Simulation summary

[DFT-r2SCAN] WTaSe₂Te₂ in P3m1, #156: near-Fermi-level density of states (DOS, window half-width ≈ 0.4 eV) = 0.392 states/eV per atom
[DFT-r2SCAN] ordered Mg₀.₅Zn₀.₅Pd in I4/mmm, #139, neutral magnesium-on-zinc antisite defect, periodic cell with 32 atoms: near-Fermi-level density of states (DOS, window half-width ≈ 0.4 eV) = 0.255 states/eV per atom
[rVV10] BiSbAs₂ in R3m, #160, tin atom occupying an antimony lattice site, substitution level 1/7: near-Fermi-level density of states (DOS, window half-width ≈ 0.4 eV) = 0.198 states/eV per atom
[DFT-PBEsol] CrMo₄V₈ in C2/m, #12: near-Fermi-level density of states (DOS, window half-width ≈ 0.4 eV) = 1.048 states/eV per atom, isotropic shear modulus μ (Hill approximation) = 57.87 GPa, Young's modulus (Voigt–Reuss–Hill average) = 160.1 GPa, polycrystalline Poisson's ratio ν (Hill average) = 0.383, polycrystalline longitudinal elastic wave velocity v_l = 6.179 km s⁻¹, polycrystalline shear wave velocity = 2.690 km s⁻¹
[vdW-DF-cx] CoSrO₂Br in Cmcm, #63, neutral lithium interstitial, periodic cell with 30 atoms: near-Fermi-level density of states (DOS, window half-width ≈ 0.4 eV) = 0.502 states/eV per atom, degree of spin polarisation around E_F = -97.11 %, total magnetization of the cell = 10.99 Bohr magnetons, maximum atom-resolved spin moment = 1.548 Bohr magnetons
[DFT-PBEsol] Y5InGa2 in Fmmm, Tl substituting for In, 1 in 4: near-Fermi-level density of states (DOS, window half-width ≈ 0.4 eV) = 1.034 states/eV per atom
[DFT-HSE06] Co₃Ti₅ in P6₃/mcm, #193: near-Fermi-level density of states (DOS, window half-width ≈ 0.4 eV) = 0.774 states/eV per atom
[r2SCAN+rVV10] Fe6Al2B in P-62m: near-Fermi-level density of states (DOS, window half-width ≈ 0.4 eV) = 0.493 states/eV per atom, degree of spin polarisation around E_F = -51.90 %, maximum atom-resolved spin moment = 2.658 Bohr magnetons
[optB86b-vdW] PdPtRhNb in I-4m2, #119: near-Fermi-level density of states (DOS, window half-width ≈ 0.4 eV) = 0.713 states/eV per atom
[DFT (LDA)] niobium disilicide (NbSi₂) in P3₁12, #151: near-Fermi-level density of states (DOS, window half-width ≈ 0.4 eV) = 0.324 states/eV per atom
[DFT-r2SCAN] Zn₄HfSc₃ in P4/mmm, #123, neutral scandium-on-hafnium antisite defect, periodic cell with 32 atoms: near-Fermi-level density of states (DOS, window half-width ≈ 0.4 eV) = 0.718 states/eV per atom
[DFT-PBEsol] Ti₆Hf₂C₅ in Cm, #8, neutral hafnium vacancy (3-fold site), periodic cell with 26 atoms: near-Fermi-level density of states (DOS, window half-width ≈ 0.4 eV) = 0.607 states/eV per atom
[BEEF-vdW] GaMnGe in P4/nmm, #129, indium atom occupying a germanium lattice site, substitution level 1/8: near-Fermi-level density of states (DOS, window half-width ≈ 0.4 eV) = 0.572 states/eV per atom, degree of spin polarisation around E_F = 1.25 %, maximum atom-resolved spin moment = 2.495 Bohr magnetons
[TASK] Pd₂Ca₃ in R-3, #148, hafnium atom occupying a calcium lattice site (14-fold site), substitution level 1/18: near-Fermi-level density of states (DOS, window half-width ≈ 0.4 eV) = 0.387 states/eV per atom
[DFT-PBEsol] Hf2Co5B4 in Fmmm, Au substituting for Co (site 1 of 3), 1 in 15: near-Fermi-level density of states (DOS, window half-width ≈ 0.4 eV) = 0.566 states/eV per atom
[DFT-HSE06] PdPtZr₆ in Pm-3, #200, neutral platinum vacancy, periodic cell with 32 atoms: near-Fermi-level density of states (DOS, window half-width ≈ 0.4 eV) = 0.864 states/eV per atom
[DFT-HSE06] CuPdAu7 in P312: near-Fermi-level density of states (DOS, window half-width ≈ 0.4 eV) = 0.237 states/eV per atom
[rVV10] rock salt americium phosphide: near-Fermi-level density of states (DOS, window half-width ≈ 0.4 eV) = 2.255 states/eV per atom, degree of spin polarisation around E_F = 96.96 %, maximum atom-resolved spin moment = 5.865 Bohr magnetons
[DFT-r2SCAN] In₄Ag₂Au₃ in P3m1, #156, neutral indium-on-gold antisite defect (next to 4 Ag and 4 In), periodic cell with 36 atoms: near-Fermi-level density of states (DOS, window half-width ≈ 0.4 eV) = 0.328 states/eV per atom
[DFT-PBEsol] Al₂Fe₅ in R-3m, #166, neutral iron vacancy (site 2 of 3), periodic cell with 28 atoms: near-Fermi-level density of states (DOS, window half-width ≈ 0.4 eV) = 0.808 states/eV per atom, degree of spin polarisation around E_F = -23.29 %, total magnetization of the cell = 38.43 Bohr magnetons, maximum atom-resolved spin moment = 2.419 Bohr magnetons
[DFT-PBEsol] B20 nickel monosilicide: near-Fermi-level density of states (DOS, window half-width ≈ 0.4 eV) = 0.356 states/eV per atom
[HSEsol] Fe₅Ge₃ in P6₃/mcm, #193, aluminum atom occupying a germanium lattice site, substitution level 1/12 (remark: doubtful: the cell isn't fully relaxed): near-Fermi-level density of states (DOS, window half-width ≈ 0.4 eV) = 0.299 states/eV per atom, degree of spin polarisation around E_F = -18.58 %, total magnetization of the cell = 52.81 Bohr magnetons, maximum atom-resolved spin moment = 3.159 Bohr magnetons
[r2SCAN+SOC] Ti6ZnBi in Pm-3: near-Fermi-level density of states (DOS, window half-width ≈ 0.4 eV) = 1.309 states/eV per atom
[DFT-r2SCAN] L12 Pt₃Cr, ruthenium atom occupying a chromium lattice site, substitution level 1/8: near-Fermi-level density of states (DOS, window half-width ≈ 0.4 eV) = 1.101 states/eV per atom, degree of spin polarisation around E_F = 45.79 %, maximum atom-resolved spin moment = 3.245 Bohr magnetons
[DFT (LDA)] Sn₄AuSb₃ in Pmn2₁, #31: near-Fermi-level density of states (DOS, window half-width ≈ 0.4 eV) = 0.207 states/eV per atom
[BEEF-vdW] ZnCu₁₄Au in Amm2, #38: near-Fermi-level density of states (DOS, window half-width ≈ 0.4 eV) = 0.286 states/eV per atom
[DFT (LDA)] ordered Hf₀.₇₅Zr₀.₂₅S₁.₇₅Te₀.₂₅ in P3m1, #156, bismuth atom occupying a zirconium lattice site, substitution level 1/4: near-Fermi-level density of states (DOS, window half-width ≈ 0.4 eV) = 0.130 states/eV per atom
[DFT-r2SCAN] RuWHfC in P-6m2, #187, chromium atom occupying a tungsten lattice site, substitution level 1/8: near-Fermi-level density of states (DOS, window half-width ≈ 0.4 eV) = 0.542 states/eV per atom
[DFT-r2SCAN] Ta2NbRu in Fm-3m, neutral Ru vacancy, 32-atom cell: near-Fermi-level density of states (DOS, window half-width ≈ 0.4 eV) = 0.772 states/eV per atom
[DFT-PBEsol] MgLa4Zn in P4/mmm, neutral Mg-on-Zn antisite, 24-atom cell: near-Fermi-level density of states (DOS, window half-width ≈ 0.4 eV) = 1.183 states/eV per atom
[rVV10] ordered TaWS₁.₅Se₂.₅ in Pm, #6, neutral tungsten vacancy (next to 1 S and 5 Se), periodic cell with 24 atoms: near-Fermi-level density of states (DOS, window half-width ≈ 0.4 eV) = 0.542 states/eV per atom
[r2SCAN+SOC] Cu₃Mg₂P in P6₃/mmc, #194, carbon atom occupying a phosphorus lattice site, substitution level 1/6: near-Fermi-level density of states (DOS, window half-width ≈ 0.4 eV) = 0.201 states/eV per atom